## hydroxylated monoclinic ZrO2(-111) surface bearing 4.5 bridging OH/nm², after 4.5 OH/nm² were substituted by Cl, reaction OH(surface) + 1/2 Cl2(g) → Cl(surface) + 1/2 O2(g) + 1/2 H2(g), 1.33 nm² surface cell
r2SCAN+rVV10 results
remark: not checked against measurements
mean energy change of the reaction on going from zero to this coverage: 1.17 eV

## W(001)/orthorhombic Hf0.5Zr0.5O2/W(001) stack with 6.0 extra O atoms per nm², O atom (bonded to 2 Zr at 2.00 to 2.20 Å and 1 W at 2.23 Å; 2.0 Å into the orthorhombic Hf0.5Zr0.5O2 from the electrode's outer plane that the polarization points towards) in a stack
r²SCAN results
remark: one small model of the interface; the stack has a lower, rebuilt form
ground-state Bader charge of O: -1.31 e
number of electrons gained by the core-ionized atom in bands within ~1 eV of E_F: -0.02

## a-SiO2 with 4.1 surface OH sites per nm², band of the bend of OH bonded to Si (one mode per cell) at the reacting site after the step O-H* + SiPh(OMe)3 → O-SiPh(OMe)2* + MeOH, cell area 1.5 nm²
PBEsol results
remark: such values missed their lab check in r2SCAN+rVV10; one small patch, and a learned potential made the glass; the product may have lower forms
harmonic wavenumber: 1072 cm^-1

## gas-phase dissociative ionization e⁻ + AsMe2(NHMe) → AsMe(NHMe)⁺ + CH3 + 2 e⁻
B2GP-PLYP-D3(BJ)//ωB97X-D3(BJ) results
remark: not checked against measurements
reaction threshold energy from thermochemistry at 0 K: 9.02 eV

## gas-phase dissociative electron attachment e⁻ + TeHMe → TeMe⁻ + H
r2SCAN-D4//ωB97X-D3(BJ) results
remark: not checked against measurements
reaction threshold energy from thermochemistry at 0 K: 1.03 eV

## gaseous RuOBr2⁺, doublet, cation of: dibromooxoruthenium
ωB97M-V//ωB97X-D3(BJ) results
electronic energy difference E(quartet) − E(doublet): 0.31 eV

## PH3 at the clean hexagonal La2O3(0001) surface, 0.83 intact molecules per nm²
r2SCAN+rVV10 in VASP results
remark: not checked against measurements
adsorption energy (negative if bound): -0.39 eV

## dissociation of adsorbed H2 into 2 H adatoms on Mo(110) with CH2CHCH2 preadsorbed at 1.8 nm⁻², surface cell area 1.12 nm²
harmonic transition-state theory on rev-vdW-DF2 results
remark: this method missed its lab check on clean surfaces' barriers
log10 of the reverse reaction rate per site in s⁻¹ at unit coverages and 300 °C: 3.9
log₁₀ of the reaction probability per gas-surface collision at 300 °C, without blocking by the layer: 0.0

## HN(CH3)2/Co(0001)
r2SCAN+rVV10//rev-vdW-DF2 results
remark: the same calculation in rev-vdW-DF2 missed its lab check
adsorption energy E_ads (negative = bound): -1.24 eV
formation energy E_f with respect to gaseous CH4, NH3 and H2: 0.87 eV

## gaseous TiCl2(NMe2)⁻, triplet, anion of: dichloro(dimethylamido)titanium
PBE0-D3(BJ)//ωB97X-D3(BJ) results
remark: the singlet is spin-contaminated, so the true gap may differ much
E(singlet) − E(triplet): 0.24 eV

## interstitial O2 in amorphous In-Zn-O (In:Zn = 1:1), at a site beside a void where it rests at charge 0 as a triplet O2 molecule, with O bonded to In at 2.39 Å, and O bonded to In at 2.64 Å
HISS results
remark: a learned potential made the glass; not checked against measurements, and a related check on crystals missed; one site in one model
(2−/0) defect level below the bottom of the conduction band: 0.95 eV
(−/0) defect level below the bottom of the conduction band: 1.06 eV
(2−/−) defect level below the bottom of the conduction band: 0.83 eV

## Ge-substituted Hf0.5Zr0.5O2 with the tetragonal P42/nmc structure and an Ge cation fraction of 3.12%, 0 GPa, Zr16Hf15GeO64 quasirandom supercell, single configuration
HSE06 on r2SCAN+rVV10 geometries results
remark: not checked against measurements
calculated bandgap (counting any defect levels): 5.94 eV

## hexagonal SiC (P63mc), 4H structure, (11-22)[-1-123] shear strain applied, other strain components free to relax
RPBE results
Cauchy shear stress τ under 1.4% shear deformation: 2.37 GPa
Cauchy shear stress τ under 3.5% shear deformation: 5.81 GPa
Cauchy shear stress τ under 7% shear deformation: 11.2 GPa
Cauchy shear stress τ under 10.5% shear deformation: 16.0 GPa
Cauchy shear stress τ under 14% shear deformation: 20.3 GPa
Cauchy shear stress τ under 17.5% shear deformation: 23.9 GPa

## monoclinic Ga2O3, interstitial manganese (Mn_i) diffusion, path: the lowest for long-range travel along one line, charge +2
HSE06 results
remark: a rival form or path lies close; the supercell may bias an open shell's anisotropy; not checked against measurements
rate of change of the diffusion barrier with equibiaxial tensile strain in the (001) plane: -92 meV/%
slope of the hopping barrier versus tensile strain for uniaxial loading along [100]: -41 meV/%

## isolated neutral Al–Sr atom pair, lowest state identified, spin-unrestricted SCF
scalar-relativistic r2SCAN results
expectation value of the S² operator with the atoms 0.2 Å apart: 0.75
expectation value of the S² operator with the atoms 0.25 Å apart: 0.75
expectation value of the S² operator with the atoms 0.3 Å apart: 3.76
expectation value of the S² operator with the atoms 0.35 Å apart: 3.76
expectation value of the S² operator with the atoms 0.4 Å apart: 0.75
expectation value of the S² operator with the atoms 0.45 Å apart: 0.75

## the reaction SiH3Cl* → SiH2Cl* + H* on Ni/Si-terminated NiSi(111)
optB88-vdW//rev-vdW-DF2 results
remark: the same calculation in rev-vdW-DF2 missed its lab check; the saddle is mainly another motion than the bond's breaking
activation energy from the adsorbed reactant: 0.22 eV
E_a,app (from the gas-phase reactant): -0.19 eV

## c-BN, oxygen dopant on a nitrogen site, net spin moment: 0 μB for charge +1, 1 μB for charge 0
DD-r2SCAN results
remark: one charge is never the lowest (negative U); from an extrapolated curve; such values missed their lab check
lattice relaxation energy in charge state 0, starting from the relaxed structure of charge state +1: 1.01 eV
Huang–Rhys factor on the q = 0 potential energy surface, starting from the q = +1 structure: 14

## β-Si3N4, nitrogen self-interstitial, μ_tot(q = -2) = 1 μB, μ_tot(q = -3) = 0 μB, q = -3 in a metastable atomic configuration
HISS results
remark: one charge is never the lowest (negative U); such values missed their lab check
lattice relaxation energy in charge state -2, starting from the relaxed structure of charge state -3: 1.38 eV
Huang–Rhys factor on the q = -2 potential energy surface, starting from the q = -3 structure: 20
effective mode energy in charge state -2, one-dimensional -2/-3 configuration coordinate: 65 meV
lattice relaxation energy in charge state -3, starting from the relaxed structure of charge state -2: 1.53 eV
Huang–Rhys factor on the q = -3 potential energy surface, starting from the q = -2 structure: 21
effective mode energy in charge state -3, one-dimensional -2/-3 configuration coordinate: 68 meV

## amorphous InGaZnO4 quenched at 3 K/ps, Zn atom (neighbours O at 1.89, 1.98, 2.05 and 2.13 Å; nearest metal In at 2.83 Å; 2.56 Å from the defect) at interstitial H (charge 0; as H on metal; nearest metals Zn at 1.8 Å, Ga at 2.2 Å, Zn at 2.4 Å, Zn at 2.6 Å and Ga at 2.7 Å)
LAK on r2SCAN geometries results
remark: a learned potential made the glass; this form is never the stable one in HSE06
s-projected atomic spin population (PAW sphere): -0.003 electrons
l = 1 projected spin population in the atom's PAW augmentation sphere: -0.003 electrons
d-orbital spin population in the atom's PAW sphere: 0.002 electrons

## gaseous Cu(allyl)2⁻, singlet, rearranged, anion of: bis(allyl)copper
ωB97X-D3(BJ) results
Hirshfeld charge q(Cu): 0.22 e

## CdTe (F-43m), Cu on Cd's site at the intrinsic stacking fault on (111), charge -1
r²SCAN results
Bader charge on Cu at the site closest to the fault plane: 0.25 e
nearest-neighbour distance of Cu at the site closest to the fault plane: 2.614 Å
copper Bader net charge away from the fault (bulk-like site): 0.25 e
distance between Cu and its closest neighboring atom, far from the fault: 2.61 Å

## a-Si2N2O surface with 1.7 NH2 nm⁻², 3.4 OH nm⁻² and 3.4 NH nm⁻², reaction O-H* + Ru(EtCp)2 → O-Ru(EtCp)* + EtCpH (Ru(EtCp)2 = bis(ethylcyclopentadienyl)ruthenium), 1.18 nm² supercell
rev-vdW-DF2//r2SCAN+rVV10 results
remark: r2SCAN+rVV10 missed its lab check on barriers; its edge-sharing tetrahedra may be unusually reactive; one patch of a glass that a learned potential made; the slab has a lower form
E_TS − E_IS, with the adsorbed state as initial state (IS): 2.02 eV
transition-state energy relative to the separated reactants: 1.18 eV

## [Pt(OH)5(H2O)]⁻ anion in water, singlet octahedral complex
ωB97M-V/SMD//B3LYP-D4 with no outer waters results
Pt charge in Knizia's intrinsic atomic orbital scheme: 1.73 e
mean IAO charge of the hydroxo ligands: -0.58 e
intrinsic atomic orbital (IAO) charge of the aqua ligand: 0.19 e
maximum hydrogen IAO charge: 0.442 e

## HfZrO4 (P-1), As on Hf's site, an ordered alloy
r2SCAN with HSE06 band edges results
remark: this method missed its lab check
q_max (stable charge states): 1 e
lowest stable charge state: -1 e